DFT results

According to hybrid DFT (HSE06), interstitial C near the interface of Al2O3 on 4H-SiC(0001) (1.0 Å into the amorphous Al2O3 from interface 1, the Si face, (0001), of 4H-SiC against Al2O3, bonded to 1 O + 1 Si at charge +2, bonded to 1 Al + 1 H + 1 O + 1 Si at charge -2) (remark: one site in one model; includes a wider rearrangement of the stack; this method missed its lab check) has a +1/0 CTL referenced to the VBM of amorphous Al2O3 of 3.29 eV and a trap depth below the conduction band of amorphous Al2O3, +1/0 transition of 2.15 eV.

At the DFT (r2SCAN) level, near-interfacial H_i defect in an a-Al2O3/a-SiO2 stack (3.0 Å into the amorphous Al2O3 from interface 1, bonded to 1 O at charge +1, bonded to 2 Al at charge -1) (remark: one site in one model; its depth differs with its charge; the same calculation in HSE06 missed its lab check) shows a +1/-1 CTL referenced to the VBM of amorphous Al2O3 of 2.85 eV.